According to r²SCAN, Lu3ScH4O4Se4 in Cm has a mixing energy relative to LuHOSe and ScHOSe in the P21/m structure of 3.485 meV per atom.